When a free-standing (-101) slab of monoclinic (P21/c) HfO2 with 8 cation layers (with 3 HCl taken up on each face per 35 Å² cell) is calculated with LDA on r²SCAN+rVV10 geometries (remark: not checked against measurements), the surface energy (mean of both faces, relative to the crystal and free HCl at 0 K) is -0.3 J/m2, the energy relative to the bulk monoclinic (P21/c) phase and free HCl at 0 K is -94.5 meV per cation and the energy change from the bare film (per HCl taken up, negative if favorable) is -1.488 eV.
When gaseous C2F5Br (name: bromopentafluoroethane) is calculated with ωB97M-V//ωB97X-D3(BJ) (remark: not checked against measurements), the adiabatic electron affinity is 1.01 eV.
When SiMe3(OEt) adsorbed on amorphous SiO2 with 2.1 OSiMe3 and 2.1 OH per nm² (coverage 0.69 per nm², intact) is calculated with r²SCAN+rVV10 (remark: one small patch, and a learned potential made the glass; the surface is metastable, as it has a lower form), the net Bader charge on the adsorbate is 0.04 e and the vacuum level shift on adsorption is -0.38 eV.
When the reaction AsH3(g) + Cl* → AsH2* + HCl(g) (exchange with a surface group; the two bonds swap partners) at a surface Ge atom next to Ge on Cl-covered Si(001)-2×1 (2.36 nm² cell) is calculated with ωB97M-V//r²SCAN+rVV10 (remark: not checked against measurements), the activation barrier (from the adsorbed state) is 0.87 eV, the transition-state energy (relative to the separated reactants) is 0.72 eV and the reverse barrier (from the adsorbed products) is 0.65 eV.
When the reaction Ru(chd)(CO)3 → RuC9H8O3(NH2)* (in which the surface's Si-N bond parts, with what it took from the surface in brackets; Ru(chd)(CO)3 = tricarbonyl(1,3-cyclohexadiene)ruthenium) at a full inhibitor layer of butanal (bound by butanal → C4H8O*; 0.9 per nm²) on NH2/NH-terminated amorphous Si3N4 (4.3 NH2/nm², 4.3 NH/nm²) (1.16 nm² cell, gas at 10 Pa) is calculated with transition-state theory on ωB97M-V//r²SCAN+rVV10 (remark: not checked against measurements; its edge-sharing tetrahedra may be unusually reactive; one patch of a glass that a learned potential made; the product can fall back, so it assumes a further step that takes 1 s; the slab has a lower form; with estimated vibrations), the log10 of the net rate per site in s⁻¹, ignoring competing reactions (150 °C) is -19.9, the log10 of the net rate per site in s⁻¹, ignoring competing reactions (250 °C) is -19.1 and the log10 of the net rate per site in s⁻¹, ignoring competing reactions (350 °C) is -18.6.
We ran DFT-r2SCAN on polar orthorhombic (Pca21) Hf0.5Zr0.5O2 with La on 6.25% of the cation sites and P on 6.25% of the cation sites (stress-free, one quasi-random Hf14Zr14La2P2O64 cell, single domain, axis 1 the long one and 3 along the polarization as counted from fluorite) (remark: not checked against measurements; the polar phase is strongly distorted; a more distorted form of the stress-free polar phase is lower; uncertain, as one strain is very soft; functionals disagree widely) and found that its piezoelectric constant d33 is 3.8 pm/V.
When the gas-phase ion-pair formation e⁻ + Mo(NtBu)H2 → Mo(NtBu)H⁺ + H⁻ + e⁻ is calculated with r²SCAN-D4//ωB97X-D3(BJ) (remark: not checked against measurements), the thermochemical threshold energy at 0 K is 8.53 eV.
When a Zn atom (bonded to 4 O; 3.08 Å from the defect) at an O vacancy holding two H (charge 0; as two H on metals; the missing O was bonded to 4 Zn; nearest metals Zn at 1.9 Å, Zn at 2.0 Å, Zn at 2.1 Å, Zn at 2.1 Å and Zn at 3.7 Å) in amorphous oxide with a metal composition of In:Ga:Zn = 1:1:4 is calculated with LAK on r²SCAN geometries (remark: such values missed their lab check; a learned potential made the glass; includes a lasting rearrangement of the glass), the quadrupole coupling C_Q of ⁶⁷Zn is 14.7 MHz.